Computed values

Q: What does r²SCAN give for tetragonal NbRh2Pt (P4/mmm)?
A: The density of electronic states g(E) within roughly 0.4 eV on either side of the Fermi level is 0.559 states/eV per atom.